Computed values

With DFT-HSE06, we obtain for zirconium interstitial embedded in the layer of an unsupported 1T-ZrS2 monolayer (remark: a further charge may be stable) a stable charge state at midgap Fermi level of 2 e, an upper limit of the stable charge-state range of 2 e and a most negative stable charge state of 0.00 e. With DFT-r2SCAN, we obtain for an O atom (neighbours Ga at 1.80 Å (which has 4 O), Zn at 1.91 Å (4 O), Zn at 2.01 Å (4 O), Zn at 2.33 Å (4 O); 2.69 Å from the defect) at interstitial H (charge -1; as H on metal; nearest metals Zn at 1.7 Å, Zn at 1.9 Å, Zn at 2.1 Å, Ga at 2.7 Å and Zn at 2.7 Å) in low-density a-InGaZnO4 (ρ = 5.53 g/cm³) (remark: not checked against measurements; a learned potential made the glass; usually not the lowest form at this charge; without the cell's charged background, about 0.2 eV higher per unit of positive charge; with the core hole its sign may differ) a ΔEB(O 1s, initial state) with respect to the pristine-film O average of -0.51 eV and an initial-state O 1s core-level shift (CLS) from the same atom's binding energy in the pristine structure of -0.59 eV. With r2SCAN with HSE06 band edges, we obtain for As on Al's site in ScAl7N8 in Cm (an ordered alloy, on the 2a site with 4 N neighbours at a mean 1.91 Å) (remark: such peaks were too low in GaN) a peak emission energy Eem for hole capture at charge 0 (if radiative) of 2.00 eV. Calculations on the gas-phase DEA reaction GaOI + e⁻ → GaO⁻ + I with ωB97M-V//ωB97X-D3(BJ) (remark: not checked against measurements) yield a thermochemical reaction threshold ΔE(0 K) of -0.14 eV. With RPBE//r2SCAN+rVV10, we obtain for the reaction Hhfac → C5HF6O2* + H* (by C-H scission; Hhfac = hexafluoroacetylacetone (enol)) on clean Cu(111) surface (0.88 nm² of surface per supercell) (remark: not checked against measurements) a final-state energy with products adsorbed, relative to reactants at infinite separation of 1.72 eV. With r2SCAN+rVV10, we obtain for the reaction Hf(CH3)2* + F* + Al(CH3)3(g) → Hf(CH3)3* + AlF(CH3)2(g) at a top Hf atom (originally bonded to 5 F and 1 O) on a-HfO2 with an areal fluorine density of 6.7×10¹⁴ cm⁻² (periodic surface cell, 1.19 nm² in area) (remark: not checked against measurements; a state may be metastable; one patch of a glass that a learned potential made; the surface is metastable, as it has a lower form) an energy of reaction for ligand uptake of 0.61 eV. With optB88-vdW//rev-vdW-DF2, we obtain for the reaction CpH* → (Cp)* + H* on Al/Co-terminated CoAl(110) (remark: the same calculation in rev-vdW-DF2 missed its lab check) an intrinsic activation energy of the surface step, from the adsorbed reactant of 0.81 eV and an ETS relative to the gas-phase reactant of -1.01 eV. With ωB97X-D3(BJ), we obtain for gaseous InF2Cl⁻ (doublet, anion of: chlorodifluoroindium) a harmonic wave number ν̃ of vibration 1 of 6 in order of increasing energy of 102 cm-1, a harmonic wave number ν̃ of vibration 2 of 6 in order of increasing energy of 124 cm-1, a harmonic wave number ν̃ of vibration 3 of 6 in order of increasing energy of 148 cm-1, a harmonic wave number ν̃ of vibration 4 of 6 in order of increasing energy of 288 cm-1, a harmonic wave number ν̃ of vibration 5 of 6 in order of increasing energy of 487 cm-1 and a harmonic wave number ν̃ of vibration 6 of 6 in order of increasing energy of 493 cm-1. With DFT-PBEsol, we obtain for a monolayer of GeSe isostructural with SnS (strain: -2% biaxial, structure: nonpolar, lattice: as in the polar phase) (remark: not checked against measurements) an energy relative to the polar phase of 11.42 meV per 4-atom cell. With ωB97M-V//ωB97X-D3(BJ), we obtain for F⁻ production by DEA to gas-phase WF3(NH2) with WF2(NH2) as the neutral fragment (remark: not checked against measurements; a ground state's spin is unsure) a thermochemical reaction threshold ΔE(0 K) of 1.85 eV. With LAK on r2SCAN geometries, we obtain for an In atom (bonded to 5 O; 3.77 Å from the defect) at an O vacancy (charge +2; the missing O was bonded to 4 In and 1 Zn; nearest metals Zn at 2.2 Å, In at 2.5 Å, In at 2.6 Å, In at 2.7 Å and In at 2.8 Å) in amorphous indium zinc oxide with an atomic In:Zn ratio of 5:1 (remark: such values missed their lab check, which had only other elements; a learned potential made the glass) a C_Q(¹¹⁵In) of -305 MHz. With LC-ωPBE-D3(BJ)/SMD//B3LYP-D4, we obtain for Si-O bond breaking by H3PO4 (aqueous, SiO_xN_y cluster model Si(NH2)(OH)2-OSiH3) (extra explicit waters: 3, etchant: 1 M, mechanism: associative) (remark: this method missed its lab check; probably overstates the barrier, as another protonated group would leave first) a ΔG‡ at 25 °C (maximum rise in G from the reactants or any prior minimum) of 68.8 kJ/mol and a log10(k_Eyring/s⁻¹) per bond at 25 °C with 1 mol/L etchant of 0.7.